| Crystal | System | Theory | Remark | Result |
|---|---|---|---|---|
| amorphous InGaZnO_x (In/Ga/Zn molar ratio 4/2/3) | O atom (bonded to 4 In; 3.94 Å from the defect) at interstitial H (charge -1; as a hydroxyl; nearest metals In at 2.6 Å, In at 2.7 Å, In at 2.8 Å, In at 2.8 Å and Zn at 3.1 Å) | DFT (r2SCAN) | not checked against measurements; a learned potential made the glass; it may ionize in a larger cell; metals trap two of the electrons, and in HSE06 such forms are almost never as stable as charge +1; includes a lasting rearrangement of the glass; without the cell's charged background, about 0.2 eV higher per unit of positive charge; with the core hole its sign may differ | initial-state O 1s core-level shift (CLS) from the mean O binding energy in the defect-free film -0.21 eV; defect-induced initial-state shift in the O 1s binding energy of the same atom -0.14 eV |
| gas-phase ligand exchange Ir(acac)(cod) + BH3 → IrH(cod) + BH2OC(CH3)(CHC(CH3)(O)) | acac: acetylacetonate, cod: 1,5-cyclooctadiene | ωB97X-D3(BJ) | - | entropy of the singlet transition state for step 2 of 2 relative to the separated reactants at 298 K and 1 bar -155.5 J/(mol K); zero-point energy contribution to the transition-state enthalpy relative to the separated reactants (singlet pathway, step 2 of 2) 12.7 kJ/mol |
| bare Mo(110) surface | reaction Mo(MeCp)(CO)2(NO) → Mo(MeCp)(CO)2(NO)* (between the inhibitors; Mo(MeCp)(CO)2(NO) = dicarbonyl(methylcyclopentadienyl)(nitrosyl)molybdenum) at a full inhibitor layer of butanethiol (bound by BuSH → C4H9S* + ½ H2; 5.9 per nm²), less one molecule per cell,, simulation cell cross-section 1.54 nm² | rev-vdW-DF2//r2SCAN+rVV10 | not checked against measurements; the inhibitors move aside, over an unknown barrier; the top may be a constrained point on the way into the layer | ETS − E(separated reactants) 0.77 eV; Ea from the adsorbed state 1.12 eV |
| m-HfO2 | Y_{Hf}, charge +1, spin 1, about C1 symmetry, nucleus: Hf with 7 O at 2.04 to 2.22 Å, 2.14 Å from the atom with the most spin | PBEsol on HSE06 geometries | a lower, rearranged state exists | Voronoi atomic spin population ρ -0.010 electrons |
| α-cristobalite SiO2(101) with single silanols (one OH per surface Si) at 4.9 per nm² | reaction O-H* + SiMe3(OMe) → O-SiMe2(OMe)* + CH4 (first ligand exchange), periodic surface cell, 1.63 nm² | ωB97M-V//r2SCAN+rVV10 with a CCSD(T) cluster correction | r2SCAN+rVV10 missed its lab check on barriers | activation barrier from the adsorbed state 2.16 eV; saddle-point energy relative to the separated reactants 1.35 eV; backward barrier from the adsorbed products 3.46 eV |
| an isolated pair of neutral Fe and Ru atoms | lowest electronic state found, the interaction energy over the bare nuclei's repulsion | scalar-relativistic r2SCAN | not checked against measurements | screening function φ(2 Å) -0.000292 |
| a-In2O3 | O atom (bonded to 4 In at 2.11 to 2.22 Å), no defects, quench #1 | r2SCAN with semicore states | such values missed their lab check; a learned potential made the glass | C_Q(¹⁷O) 1.97 MHz |
| low-density a-InGaZnO4 (ρ = 5.24 g/cm³) | O atom (bonded to 1 In, 1 Ga and 1 Zn; 3.84 Å from the defect) at interstitial H (charge -1; as H on metal; nearest metals In at 1.8 Å, Zn at 2.0 Å, Zn at 2.4 Å, Zn at 2.5 Å and In at 3.2 Å) | HSE06 on r2SCAN geometries | such values missed their lab check; a learned potential made the glass; usually not the lowest form at this charge | C_Q(¹⁷O) 4.97 MHz |
| gaseous HBr | name: hydrogen bromide | CCSD(T)//ωB97X-D3(BJ) | not checked against measurements; the ion is at best metastable | AEA (anion consists of loosely bound fragments) -0.24 eV; E(neutral) − E(anion) at the optimised anion geometry (weakly bound fragments) 2.16 eV |
| amorphous InGaZnO_x (In/Ga/Zn molar ratio 4/1/1) | Zn atom (bonded to 4 O; 3.37 Å from the defect) at an O vacancy holding two H (charge +2; as one H on metal and a hydroxyl; the missing O was bonded to 2 In, 1 Ga and 1 Zn; nearest metals In at 1.6 Å, Ga at 2.4 Å, In at 2.5 Å, Zn at 2.8 Å and In at 3.7 Å) | DFT (r2SCAN) | such values missed their lab check; a learned potential made the glass; the sign means little, as η is near 1 | C_Q(⁶⁷Zn) -24.1 MHz; quadrupolar asymmetry 0.96 |
| thermal ALD of Al3Ti on Al-terminated Al3Ti(110) from TiI4, then Al(CH3)2Cl, then H2 | doses: 10 Pa for 2 s then 100 Pa for 10 s then 100 Pa for 10 s, with 5 s purges | a mean-field microkinetic model on optB88-vdW//rev-vdW-DF2 (worse than guessing on published processes) | this model missed its lab check; saturation is unsure, as dense layers rebuild the surface; growth, with solid C favoured; the co-reactant alone keeps depositing its own metal | net growth per cycle of aluminum at a deposition temperature of 400 °C 2.2 atoms/nm²; net growth per cycle of titanium at a deposition temperature of 400 °C 0.46 atoms/nm² |
| pristine Ir(111) | C atom (bonded to O and 2 C, and to Ir of the surface; C-O 1.41 Å, C-C 1.44 to 1.50 Å, C-surface Ir 2.17 Å) of intact adsorbed acetylacetone (enol), at a coverage of 0.98/nm² | r2SCAN on r2SCAN+rVV10 geometries | - | ground-state Bader charge of C 0.41 e; QTAIM charge of C in the presence of the core hole, including the hole's charge -0.60 e; screening electrons gained by the adsorbate with the core hole (Bader count, which overstates charge transfer) 0.87 |
| amorphous Si4O5N2 | one Ne atom, at one cell's bottleneck, in a ring of 7 Si, 3 N and 4 O atoms, centred 2.2 Å from the nearest atom of the undisturbed glass, closest contact Ne to O 2.40 Å | rev-vdW-DF2 on r2SCAN+rVV10 geometries | not checked against measurements; a learned potential made the glass | permeation activation energy EP (maximum along the most favorable pathway through the glass, measured from the free gas) 0.48 eV; migration energy Em (deepest site to the peak of the lowest-barrier path across the glass) 0.57 eV |
| Si-terminated bare CoSi2(111) surface (outermost trilayer Si-Co-Si) | surface Co atom (bonded to 7 Si, and to Si of the adsorbate; 0.5 Å below the adsorbate-free surface's top heavy atom) beside reacted SiH4 (split into SiH3 (on Co) and H (on Co and Si)), at a coverage of 0.91/nm² | PBEsol ΔSCF on r2SCAN+rVV10 geometries | its lab check passed, but had no case like this; its calibration, in a metal, may not carry over; other products may be lower | Co 2p3/2 core-electron binding energy (CEBE) from EF on a scale anchored to one measured line 778.57 eV |
| β-Si3N4(0001) with 6.0 NH2 and 6.0 NH per nm² | reaction N-H* + GaMe3 → N-GaMe2* + CH4 (first ligand exchange), 1.50 nm² cell | rev-vdW-DF2//r2SCAN+rVV10 | not checked against measurements | precursor-state adsorption energy before reaction (negative = bound) -0.89 eV; ΔE_rxn from the separated reactants to the separated products -0.90 eV; product-complex energy relative to the separated reactants (products adsorbed, not yet desorbed) -1.01 eV; E_des of the gaseous product 0.11 eV |
| Br in place of one Cu atom 5.4 Å below the Cu(100) surface | - | RPBE on rescaled rev-vdW-DF2 geometries | the same calculation in rev-vdW-DF2 missed its lab check on pure metals | formation energy of substitutional Br on the Cu site relative to HBr(g) − 1/2 H2(g) and Cu(s) 2.56 eV |